DFT results

1. Na(100) grown on PtSn(10-10): r²SCAN+rVV10 work of separation (WoS) 1.38 J/m^2, shortest film–substrate distance 2.90 Å, interfacial contact potential -1.89 eV
2. I4/mmm Cs2HgO2(001) on C2/m HgCdO2(11-1): r²SCAN+rVV10 with HSE06 band edges valence band offset Ev(film) − Ev(substrate) 1.06 eV, conduction band offset Ec(film) − Ec(substrate) 2.62 eV
3. I4/mmm Rb2HgO2(001) on P63/mmc Li3P(10-11), fit 3: r²SCAN+rVV10 with HSE06 band edges valence band offset Ev(film) − Ev(substrate) -2.90 eV, conduction band offset Ec(film) − Ec(substrate) -0.788 eV
4. SnSe(010) (Cmcm) grown on LaOS(201): r²SCAN+rVV10 work of separation (WoS) 0.590 J/m^2, shortest film–substrate distance 2.15 Å, interfacial dipole energy 0.849 eV
5. BaF2(110) grown on TiPtSn(110): r²SCAN+rVV10 work of separation (WoS) 1.16 J/m^2, shortest film–substrate distance 1.91 Å, interfacial dipole energy -1.52 eV
6. Cmc21 Si2N2O(010) on Fddd Ag2SO4(001): r²SCAN+rVV10 with HSE06 band edges valence band offset Ev(film) − Ev(substrate) 0.0997 eV, conduction band offset Ec(film) − Ec(substrate) 3.59 eV
7. Au(111) grown on Sr4As2O(001): r²SCAN+rVV10 shortest film–substrate distance 2.58 Å, interfacial dipole energy 2.53 eV
8. Pd2Si/BP(001) stack: r²SCAN with HSE06 band edges (remark: this method failed a lab check: a barrier's change between two contacts on one III–V crystal; this method failed a lab check: a barrier's change between two nitrides or other such compounds on Si or Ge) Schottky barrier to the conduction band 1.45 eV, Schottky barrier to the valence band 0.496 eV